Calculated properties

When a defect pair of hafnium-site scandium and oxygen-site fluorine in monoclinic HfO<sub>2</sub> (charge -1, spin 1/2, on the O site with 3 Hf at a mean 2.08 Å, about C1 symmetry, nucleus: Hf with 7 O at 2.04 to 2.24 Å, 3.54 Å from the atom with the most spin) is calculated with DD-PBE0 on HSE06 geometries (remark: hardly checked against measurements for such a metal; the orbital term is left out, and may be large; the isotropic part lacks core polarization), the isotropic hyperfine coupling constant of ¹⁷⁷Hf is 11.8 MHz and the axial part (A∥ − A<sub>iso</sub>)/2 of the ¹⁷⁷Hf hyperfine tensor is -0.34 MHz.